DFT results

Compound  Space group  Case  Functional  Remark  Result  experimental value
Be2TeSe  No. 160  (01-18) slab  r2SCAN  -  γ_surf 0.44 J/m^2  -
BaNi4O8  No. 166  -  r²SCAN+U  -  enthalpy of formation -1.25 eV per atom  -
Cs2Te2  No. 194  -  r²SCAN+rVV10  -  magnetization M 0.00 μB/atom  -
C4N4S3  No. 11  (12-1) slab  r²SCAN+rVV10  -  γ_surf 0.17 J/m^2  -
Pd15PtCd4  P4/mmm  -  r2SCAN  the magnetic order is undecided  magnetization M 0.08 μB/atom  -
SrCaCl2F2  No. 129  -  r2SCAN  -  incompressibility 57 GPa  -
AgInI4  No. 13  -  HSE06  -  calculated minimum direct band gap 1.43 eV; bandgap calculated with spin–orbit coupling (SOC) 1.04 eV  -
Li6CuGa2  No. 166  -  r2SCAN  -  average volume per atom 14.5 Å3/atom  -
rock-salt TiN  Fm-3m  -  isotropic Eliashberg theory in r²SCAN  -  Tc obtained from the isotropic Eliashberg equations with the r²SCAN functional 11.6 K  superconducting temperature 5.5 K (NaCl structure, approximate)
Y3Cu9Al2  No. 71  (123) slab  r2SCAN  -  γ_surf 1.34 J/m^2  -
NiAs-type nickel bismuthide  No. 194  -  r2SCAN  -  average volume per atom 19.2 Å3/atom  -
Pr2NiRhO6  P21/c  -  r²SCAN+U  4f levels left out  calculated minimum direct band gap 0.29 eV  -
Zr4IrGa  No. 97  -  r2SCAN  -  incompressibility 131 GPa  -
NaAcS2  No. 166  (10-14) slab  r²SCAN+rVV10  -  γ_surf 0.54 J/m^2  -
BaHgS2  No. 26  -  HSE06  -  calculated E_gap 1.98 eV  -
Fe5Si2B  No. 140  j: 0.95, double counting: fixed, bands: r2scan, kelvin: 600  r²SCAN+DMFT at 600 K with J = 0.95 eV and a fixed double counting, paramagnetic  -  calculated paramagnetic-phase band gap from dynamical mean-field theory 0.0 eV; maximum persistent local moment μ_loc (one Cartesian component, paramagnetic DMFT) 1.08 Bohr magnetons; largest single-axis instantaneous local moment from dynamical mean-field theory 1.99 Bohr magnetons  -
Ti4VGe3  No. 162  (2-1-12) slab  r2SCAN  -  vacuum work function 4.05 eV  -
P4O7Se  P-1  -  HSE06+D3  -  magnetization M 0.00 μB/atom  -
CaTeO4 (calcium tellurate)  No. 60  -  r2SCAN  -  enthalpy of formation -1.96 eV per atom  -
K2MgF4  I4/mmm  -  r2SCAN  -  modulus of rigidity 28 GPa; Young's modulus E 72 GPa  -
SrSiN2  No. 14  -  diffusion Monte Carlo on cohesion (with LDA's fixed nodes)  -  DMC atomization energy per atom 5.40 eV per atom  -
FeAlF5  No. 71  gap: HSE06, wavelength: 589, thickness: 500  an independent-particle absorption spectrum (r²SCAN+U, shifted to HSE06's gap)  -  calculated energy of the absorption threshold above the fundamental gap 2.50 eV; refractive index at 589 nm 1.44; refractive-index anisotropy at 589 nm 0.002  -
half-Heusler LaPdBi  -  -  r²SCAN+rVV10  -  crystal density 9.23 g cm⁻³; energy above the lowest-energy combination of other phases -83 meV per atom; atomization energy per atom 4.83 eV per atom  -
BeAlSiO4(OH)  No. 14  -  r²SCAN+rVV10  -  enthalpy of formation -2.83 eV per atom  formation enthalpy -2533 kJ/mol, or -2.9169 eV/atom (euclase, 298 K)
Na2WO4  Fd-3m  -  r2SCAN  -  magnetization M 0.00 μB/atom  -
W2B (ditungsten boride)  No. 140  (103) slab  r2SCAN  -  γ_surf 3.45 J/m^2  -
Ca3Al3N5  No. 2  -  HSE06  -  calculated minimum direct band gap 3.96 eV  -
GdCr2Ge2C  No. 123  -  r2SCAN  -  enthalpy of formation -0.37 eV per atom  -
Al3BC3  No. 194  -  r2SCAN  -  modulus of rigidity 62 GPa; Young's modulus E 166 GPa  Al3BC3 (phase not stated): shear modulus 64 GPa (ceramic), Young's modulus 163 GPa (ceramic)
Ca2MgPd2  No. 71  -  r2SCAN  -  crystal density 4.65 g cm⁻³; energy above the lowest-energy combination of other phases -13 meV per atom; atomization energy per atom 3.47 eV per atom; DOS at the Fermi level 0.41 per eV per atom  -
AgZn2GaS4  No. 82  -  r²SCAN+rVV10  -  crystal density 4.48 g cm⁻³; energy above the lowest-energy combination of other phases 22 meV per atom; atomization energy per atom 3.51 eV per atom  -
KNa3WO5  C2/m  -  r2SCAN  -  crystal density 4.24 g cm⁻³; energy above the lowest-energy combination of other phases 1 meV per atom; atomization energy per atom 4.79 eV per atom  -